Sr3AgHBrF3 (space group Imm2)
functional: r²SCAN, without spin-orbit coupling, averaged at 300 K, over all directions
mean hole mass: 0.91 mₑ

Rb3CuTiS4 (space group C2221)
functional: HSE06
net magnetic moment: 0.00 μB per atom

BiAl2InSb2 (space group I-4m2)
functional: r²SCAN+rVV10
bulk modulus: 50 GPa

HfN2 (space group Pa-3)
functional: HSE06
computed band gap: 2.37 eV